Simulation summary

low-density amorphous InGaZnO4 (4.75 g/cm³), O atom (bonded to 2 In and 2 Zn; 2.64 Å from the defect) at an O vacancy holding two H (charge 0; as two H on metals; the missing O was bonded to 1 In and 3 Zn; nearest metals Zn at 1.9 Å, In at 2.0 Å, Zn at 2.1 Å, Zn at 2.9 Å and Zn at 3.1 Å) / r2SCAN (remark: such values missed their lab check; a learned potential made the glass; the sign means little, as η is near 1) / quadrupole coupling C_Q of ¹⁷O: 2.32 MHz / field-gradient asymmetry η: 0.95